* an extra Sc atom in porous organosilicate glass (SiCOH) with two methyl groups to three Si, charge +1, mean over cells' lowest sites: r²SCAN (remark: this method missed its lab check; the glass is a bond-switching model) distance from Sc to its nearest atom 1.90 Å